Calculations on a lone Co adatom on two epitaxial Cu monolayers strained to the in-plane lattice of the underlying Rh(111) with transition-state theory on PBEsol (remark: not checked against measurements; the added element's arrangement is assumed; the prefactor is assumed, and may be tenfold off) yield a single-path rate of place exchange between adatom and surface atom at 25 °C of 1.3e+07 s⁻¹, a single-path rate of place exchange between adatom and surface atom at 100 °C of 1.5e+08 s⁻¹, a single-path rate of place exchange between adatom and surface atom at 250 °C of 2.6e+09 s⁻¹ and a single-path rate of place exchange between adatom and surface atom at 400 °C of 1.2e+10 s⁻¹.
With transition-state theory on PBEsol with r2SCAN+rVV10's prefactor, we obtain for a Mn monomer on Al(100) (remark: the same calculation in r2SCAN+rVV10 missed its lab check on barriers; the prefactor is assumed, and may be tenfold off) a single-path rate of place exchange between adatom and surface atom at 25 °C of 1.3e+11 s⁻¹ and a single-path rate of place exchange between adatom and surface atom at 100 °C of 2.8e+11 s⁻¹.
Calculations on a single Ru adatom on Zn(1 ML, pseudomorphic)/Cu(100) with transition-state theory on RPBE with r2SCAN+rVV10's prefactor (remark: not checked against measurements; the adatom is metastable, as it's lower once it enters or rearranges the surface; the adatom is partly embedded, or the surface buckles under it; probably depends on the cell's size; functionals disagree on its spin; the added element's arrangement is assumed; the prefactor is assumed, and may be tenfold off) yield a single-path rate of place exchange between adatom and surface atom at 25 °C of 270000 s⁻¹, a single-path rate of place exchange between adatom and surface atom at 100 °C of 7.2e+06 s⁻¹, a single-path rate of place exchange between adatom and surface atom at 250 °C of 3.1e+08 s⁻¹ and a single-path rate of place exchange between adatom and surface atom at 400 °C of 2.5e+09 s⁻¹.